First-principles data

[HISS] a Si dangling bond (backed by two O and one Si) near the interface of SiO2 on Si(111), 1.4 Å into the amorphous SiO2 from interface 1, total charge 0, reaction: Si-H → bare Si + H in a nearby bond (remark: one path at one site in one model; the same calculation in HSE06 missed its lab check): forward barrier = 3.72 eV
[r2SCAN meta-GGA] 4H-SiC, nearest-neighbor Mg_Si–Si_C pair, 4H polytype, charge -1, C3v symmetry, local vibrational mode: the 3rd highest of 4, 2-fold degenerate, in a phonon gap: share of the mode's kinetic energy (on a C 2.40 Å from the defect's Mg) = 0.19, share of the mode's kinetic energy (on a C 2.03 Å from the defect's Mg, the highest in share of 3 such) = 0.17, share of the mode's kinetic energy (on a C 2.03 Å from the defect's Mg, the 2nd highest in share of 3 such) = 0.16, share of the mode's kinetic energy (on a C 2.03 Å from the defect's Mg, the 3rd highest in share of 3 such) = 0.15, share of the mode's kinetic energy (on the defect's Mg) = 0.11, share of the mode's kinetic energy (on a Si 2.62 Å from the defect's Mg, the higher in share of 2 such) = 0.04
[RPBE ΔSCF on r2SCAN+rVV10 geometries] clean (111) surface of iridium, O atom (bonded to 3 Ir of the surface; one of 2 alike) of the adsorbed product of the step O2 → O* + O* (O2 dissociates at its O-O bond), at a coverage of 0.98/nm² (remark: the product may have lower forms): core-level O 1s binding energy (from the Fermi level, calibrated to one measured line) = 530.24 eV
[HSE06-D3(BJ)//r2SCAN+rVV10 with a ωB97M-V cluster correction] otherwise hydrogen-terminated Ge(001) 2x1 surface, reaction SiH2CH3* + H* → SiH2* + CH4(g) (elimination from an adsorbed fragment; the group's CH3 leaves with the other site's H) at neighbouring atoms of two dimers in one row (Ge-SiH2CH3 and Ge-H), slab model with a 2.56 nm² lateral cell (remark: not checked against measurements; a state with two lone dangling bonds may have a lower, spin-polarized form; other bonds change too; the path's product lies well above the lowest): reaction energy (to the adsorbed products, before desorption) = 1.42 eV
[r2SCAN meta-GGA] monoclinic ZrO2, C_O, oxygen site having 3 zirconium neighbours, mean distance 2.09 Å, excess of spin-up over spin-down worth 2 μB at charge +2 and 1 μB at charge +1, charge +2 relaxed to a metastable form (remark: one charge is never the lowest (negative U); such values missed their lab check): relaxation energy (charge +2, from the geometry of charge +1) = 0.93 eV, Huang Rhys factor (charge +2, from the geometry of charge +1) = 21, effective phonon energy (charge +2, along the +2/+1 configuration coordinate) = 36 meV, relaxation energy (charge +1, from the geometry of charge +2) = 0.89 eV, Huang Rhys factor (charge +1, from the geometry of charge +2) = 20, effective phonon energy (charge +1, along the +2/+1 configuration coordinate) = 36 meV
[r2SCAN meta-GGA] amorphous indium gallium zinc oxide with an atomic ratio of In:Ga:Zn = 2:1:3, O atom (bonded to 1 In and 3 Zn; 2.64 Å from the defect) at an O vacancy (charge +2; the missing O was bonded to 1 In, 1 Ga and 2 Zn; nearest metals Zn at 2.2 Å, Ga at 2.3 Å, Zn at 2.4 Å, In at 2.6 Å and Zn at 3.4 Å) (remark: such values missed their lab check; a learned potential made the glass): quadrupole coupling C_Q of ¹⁷O = 3.00 MHz, field-gradient asymmetry η = 0.19
[HSE06 hybrid DFT] 2H-WS2 (space group P63/mmc), vacancy of W, net spin 0 μB at charge 0 and 1 μB at charge -1: transition level above valence band (0/-1) = 0.23 eV, transition level below conduction band (0/-1) = 1.28 eV
[PBEsol ΔSCF on r2SCAN+rVV10 geometries] SiO2 (amorphous, 4.1 surface OH per nm²), C atom (in a molecule with no bond to the surface; bonded to 2 H, N and C; one of 2 alike) of intact adsorbed HNEt2, at a coverage of 0.69/nm² (remark: not checked against measurements; one small patch, and a learned potential made the glass; the surface is metastable, as it has a lower form; at best metastable, as a reacted form is lower): core-level C 1s binding-energy shift (relative to C bonded to 2 H, N and C in gaseous HNEt2) = -0.18 eV
[CCSD(T)//ωB97X-D3(BJ)] the gas-phase dissociative electron attachment e⁻ + GaMe2(SiCl3) → GaMe2 + SiCl3⁻ (remark: not checked against measurements): thermochemical threshold energy at 0 K = 0.26 eV
[r2SCAN ΔSCF on r2SCAN+rVV10 geometries] hydroxylated bixbyite Y2O3(111), with 3.1 bridging OH per nm², surface Y atom (bonded to 6 O, and to O of the adsorbate; 1.5 Å below the adsorbate-free surface's top heavy atom) beside reacted acetic acid (split into C2H3O2 (on Y) and H (on O)), coverage 0.52 per nm² (remark: its lab check passed, but had no case like this; its calibration, in a metal, may not carry over; other products may be lower; less sure for a transition metal in a compound): core-level Y 3d5/2 binding energy (from the vacuum level of the adsorbate-free surface, calibrated to one measured line) = 160.42 eV
[r2SCAN ΔSCF on HSE06 geometries] amorphous Al2O3 on amorphous SiO2, Al atom (bonded to 4 O at 1.76 to 1.81 Å; 2.6 Å from the defect's centre; 3.3 Å into the amorphous Al2O3 from the interface) at an O vacancy (charge +2; 5.2 Å into the amorphous Al2O3 from the interface) in a stack (remark: atoms' shifts narrowly missed their lab check; one small model of the interface; includes a wider rearrangement of the stack; the frozen core made Al's shifts 12% off in test molecules): core-level Al 2p binding-energy shift (relative to the mean line inside the amorphous Al2O3 without the defect) = 0.86 eV
[DD-r2SCAN] Si, nearest-neighbor As_Si–Si_i pair, M_tot = 1 μ_B at q = 0, M_tot = 0 μ_B at q = -1 (remark: it has rearranged away from the named sites; one vibration describes it poorly; such values missed their lab check): Huang Rhys factor (charge 0, from the geometry of charge -1) = 12, effective phonon energy (charge 0, along the 0/-1 configuration coordinate) = 10 meV, Huang Rhys factor (charge -1, from the geometry of charge 0) = 12, effective phonon energy (charge -1, along the 0/-1 configuration coordinate) = 10 meV
[rev-vdW-DF2//r2SCAN+rVV10] β-Si3N4(0001) with 6.0 NH2 and 6.0 NH per nm², reaction B-N-H* + BCl3 → B-N-BCl2* + HCl (next cycle's ligand exchange; following N-H* + BCl3 → N-BCl2* + HCl and then N-BCl2* + NH3 → N-BCl(NH2)* + HCl and then N-BCl(NH2)* + NH3 → N-B(NH2)2* + HCl; the grafted B is bonded to one NH of the surface), 1.50 nm² cell (remark: not checked against measurements): adsorption energy before reaction (negative if bound) = -1.50 eV, reaction energy (from the separated reactants to the separated products) = -0.66 eV, reaction energy (from the separated reactants to the adsorbed products, before desorption) = -1.43 eV, desorption energy of the gaseous product = 0.77 eV
[rev-vdW-DF2] Pb substituting for N in free-standing single-layer h-BN (remark: depends on the cell's size; a lower bound, as the guest's own compounds aren't counted; not checked against measurements): formation energy when neutral (B-rich, with Pb from fcc Pb) = 6.05 eV, formation energy when neutral (N-rich, with Pb from fcc Pb) = 8.60 eV
[rev-vdW-DF2] neighbouring Co_W + O_Se defect pair in a free-standing 2H-WSe2 monolayer (remark: a lower bound, as the guest's own compounds aren't counted; not checked against measurements): formation energy when neutral (W-rich, with Co from hcp Co and O from O2 gas) = 0.09 eV, formation energy when neutral (Se-rich, with Co from hcp Co and O from O2 gas) = -0.65 eV
[r2SCAN+rVV10] clean C54 TiSi2(001) surface, O atom (bonded to C, and to Ti of the surface) of intact adsorbed COS, at a coverage of 0.64/nm² (remark: the thin slab distorts; the surface is metastable, as it has a lower form; partly dissociated, with a bond stretched by over 18%): bond length O-C = 1.31 Å, bond length O-Ti (to the surface) = 1.98 Å, height above the adsorbate-free surface's top heavy atom = 1.8 Å
[HISS + one-dimensional multiphonon theory with HSE06 coupling] monoclinic HfO2 (space group P21/c, No. 14), nearest-neighbor In_Hf–Lu_Hf pair, M_tot = 0 μ_B at q = 0, M_tot = 1 μ_B at q = -1 (remark: one charge is never the lowest (negative U); the carrier changes its orbital on the way; one vibration describes it poorly; the host also self-traps holes; other routes probably dominate; such values missed their lab check badly, and real capture can be far faster): direct multiphonon capture cross-section at 300 K (hole capture at charge -1) = 7.8e-21 cm²
[ωB97M-V/SMD//B3LYP-D4] the aqueous cleavage of the Si-Si bond of SiH-Si at a corner of a ten-atom cage cut from silicon and capped with H, as on a (111) face (a cluster model of silicon) by water (helped by H3PO4), 3 further explicit waters, etchant at 1 mol/L, associative path (remark: this method missed its lab check): Gibbs energy of the reactant complex relative to the separated reactants (25 °C) = 27.8 kJ/mol, Gibbs energy of the first transition state relative to the separated reactants (Si-O forms and H transfer, 25 °C) = 158.6 kJ/mol, Gibbs energy of the first intermediate relative to the separated reactants (adduct, 25 °C) = 144.3 kJ/mol, Gibbs energy of the second intermediate relative to the separated reactants (with the bond broken and a new group on the center, 25 °C) = 136.8 kJ/mol, Gibbs energy of the product complex relative to the separated reactants (25 °C) = -11.1 kJ/mol
[DD-RSH-CAM] GaAl7N8 (space group Cm), Er on Al's site, an ordered alloy, on the 2a site with 4 N neighbours at a mean 1.90 Å (remark: 4f levels left out): transition level above valence band (+1/0) = 0.71 eV, transition level below conduction band (+1/0) = 5.28 eV
[HSE06 hybrid DFT] β-YF3, Ar_i (remark: this charge state isn't settled): distance from the Ar atom to its nearest neighbour, Y (charge +2) = 2.63 Å, distance from the Ar atom to its nearest neighbour, F (charge 0) = 2.62 Å, distance from the Ar atom to its nearest neighbour, F (charge -2) = 2.61 Å, distance from the Ar atom to its nearest neighbour, F (charge -4) = 2.62 Å
[HSE06 hybrid DFT] an O vacancy in amorphous In2O3 (remark: a learned potential made the glass; not checked against measurements; some of HISS's saddles weren't converged): standard deviation over samples of the long-range migration barrier from the deepest site (charge +2) = 0.18 eV
[HSE06 hybrid DFT] WO3 (space group P21/c), Er on W's site (remark: the host's gap is unsure; 4f levels left out): transition level above valence band (+1/0) = 1.01 eV, transition level below conduction band (+1/0) = 2.16 eV
[r2SCAN meta-GGA] hafnon (HfSiO4), nearest-neighbor Al_Si–V_O pair, lowest-energy configuration for each charge state (remark: the supercell may bias an open shell's anisotropy; not checked against measurements): slope of the formation energy with tensile biaxial strain in the (001) plane (charge 0) = 7 meV/%, slope of the formation energy with tensile strain under uniaxial stress along [100] (charge 0, minimum over orientations) = -1 meV/%, slope of the formation energy with tensile strain under uniaxial stress along [100] (charge 0, maximum over orientations) = 8 meV/%
[HSE06 hybrid DFT] tetragonal SrTiO3 (space group I4/mcm), Al on Ti's site next to a vacancy of O, charge +2, spin 1/2, on the O site with 4 Sr and 2 Ti at a mean 2.49 Å, about C1 symmetry, nucleus: Sr with 11 O at 2.63 to 2.88 Å, 2.78 Å from the atom with the most spin, mean of 2 alike (remark: some of the distortion may be the host's own; the isotropic part lacks core polarization): principal ⁸⁷Sr hyperfine value (smallest in size) = 0.28 MHz, principal ⁸⁷Sr hyperfine value (middle in size) = 1.29 MHz, principal ⁸⁷Sr hyperfine value (largest in size) = 1.33 MHz